Formula; Symmetry; Functional; Remark; LaYO3–LuYO3 mixing energy (C2/m endmembers as reference) [meV atom⁻¹]
LaLuY2O6; Cm; MACE-MPA-0+D3(BJ) (machine-learned potential); doubtful: the cell and its end members may not have kept one structure; 14.85